DFT results

* tetragonal CrNi2Ag intermetallic in P4/mmm, no. 123, P = 2.5 GPa: r²SCAN lattice parameter a 2.579 Å, lattice parameter c 7.294 Å, ρ_calc 9.493 g/cm3, mean nearest-neighbour (NN) spacing 2.475 Å, min. Ag–1NN distance 2.579 Å, maximum first-shell bond length around silver 2.725 Å
* LiVI3 in P63/mmc: PBEsol (remark: not the ground state) formation energy per atom -0.67 eV/atom